First-principles data

LiCuGa2Se3S (#1) / rMS-RPBEl / hole mass (harmonic mean over directions) 0.547 m_e
GaAlAsSb (#156) / r²SCAN / hole mass (harmonic mean over directions) 0.166 m_e / shear modulus (Hill average) 38.40 GPa / Young's modulus (Hill average) 95.72 GPa / elastic constant C11 120.2 GPa / elastic constant C12 40.22 GPa
K2GaH5 (#123) / LDA (VWN) / hole mass (harmonic mean over directions) 0.650 m_e
CsKTl2O2 (#8) / N12 (remark: doubtful) / hole mass (harmonic mean over directions) 2.576 m_e
Na2InAlSe4 (#82) / rSCAN / hole mass (harmonic mean over directions) 0.644 m_e
HfGeO4 (#119) / PBEsol (remark: doubtful) / hole mass (harmonic mean over directions) 3.761 m_e
MgCd2Zn3O6 (#156) / r²SCAN / hole mass (harmonic mean over directions) 0.715 m_e
KLi2F3 (#71) / LDA / hole mass (harmonic mean over directions) 2.165 m_e
GaAlSeS (P3m1) / PBEsol+D3(BJ) / hole mass (harmonic mean over directions) 0.368 m_e / shear modulus (Hill average) 22.23 GPa / Young's modulus (Hill average) 56.03 GPa / elastic constant C11 109.1 GPa / elastic constant C12 29.69 GPa
Rb2NaRhF6 (#225), in the K2NaRhF6 lattice / LDA (remark: doubtful) / hole mass (harmonic mean over directions) 5.609 m_e
Ge2Nb2O7 (#12) / PBEsol / hole mass (harmonic mean over directions) 1.197 m_e
K2AuCuTe2 (#12) / r2SCAN+D4 / hole mass (harmonic mean over directions) 0.361 m_e
Sr3As2 (#164) / WC / hole mass (harmonic mean over directions) 0.253 m_e
Rb2H2Se (#15) / r²SCAN (remark: doubtful) / hole mass (harmonic mean over directions) 3.111 m_e
CsBiSTe (#160) / LDA (remark: doubtful) / hole mass (harmonic mean over directions) 0.579 m_e
ScAgCr2O8 (#119) / PBEsol / hole mass (harmonic mean over directions) 2.110 m_e / shear modulus (Hill average) 29.68 GPa / Young's modulus (Hill average) 81.81 GPa / elastic constant C11 177.0 GPa / elastic constant C12 48.66 GPa
In2Ga3BN6 (#25) / optB88-vdW / hole mass (harmonic mean over directions) 0.268 m_e
RbKZn2Sb2 (#164) / LDA / hole mass (harmonic mean over directions) 0.105 m_e
Cd5SSe4 (I-4) / BEEF-vdW / hole mass (harmonic mean over directions) 0.179 m_e
In6AlP4As3 (R3m) / r2SCAN+rVV10 / hole mass (harmonic mean over directions) 0.166 m_e
MgTiRhTl (#216) / LDA / hole mass (harmonic mean over directions) 0.852 m_e / shear modulus (Hill average) 21.15 GPa / Young's modulus (Hill average) 60.40 GPa / elastic constant C11 145.0 GPa / elastic constant C12 136.8 GPa
BaLuAgSe3 (#63) / WC / hole mass (harmonic mean over directions) 0.368 m_e
ordered Sr0.25Ca0.75O2 (#3) / PBEsol / hole mass (harmonic mean over directions) 1.416 m_e / shear modulus (Hill average) 42.07 GPa / Young's modulus (Hill average) 109.2 GPa / highest zone-centre vibration of the computed cell 886.0 cm⁻¹ / energy of mixing from SrO2 and CaO2 in the C2/c structure 11.14 meV/atom / Poisson's ratio (Hill average) 0.298
AgHgPO4 (Pc) / PBEsol (remark: doubtful: two programs disagree under PBEsol) / hole mass (harmonic mean over directions) 2.583 m_e
Cs2KNaOI2 (#71) / HLE16 (remark: doubtful) / hole mass (harmonic mean over directions) 4.773 m_e
InNbF6 (#225) / vdW-DF / hole mass (harmonic mean over directions) 1.059 m_e
PbZn2CdSe2Te2 (#8) / r²SCAN / hole mass (harmonic mean over directions) 0.648 m_e / shear modulus (Hill average) 11.29 GPa / Young's modulus (Hill average) 30.23 GPa / highest zone-centre vibration of the computed cell 222.9 cm⁻¹ / Poisson's ratio (Hill average) 0.339 / longitudinal speed of sound in a polycrystal 2.750 km/s
PbZn3Se2Te2 (#38) / r²SCAN / hole mass (harmonic mean over directions) 0.593 m_e
Ba2In2O5 (#121) / PBEsol / hole mass (harmonic mean over directions) 1.988 m_e / shear modulus (Hill average) 31.82 GPa / Young's modulus (Hill average) 86.11 GPa / elastic constant C11 146.8 GPa / elastic constant C12 61.88 GPa / elastic constant C13 86.33 GPa
NaLaRuH6 (#216) / TM / hole mass (harmonic mean over directions) 3.103 m_e
RbGaAsH (P3m1) / r²SCAN (remark: doubtful) / hole mass (harmonic mean over directions) 0.177 m_e
Na2TlBiBr6 (R3) / r²SCAN / hole mass (harmonic mean over directions) 0.952 m_e / highest zone-centre vibration of the computed cell 161.7 cm⁻¹